First-principles data

We ran r2SCAN+rVV10 on KCdSb (space group P6_3/mmc) and found that its computed band gap Eg is 0.57 eV.
When BaCN2 (space group I4/mcm) is calculated with HSE06, the computed band gap Eg is 3.83 eV.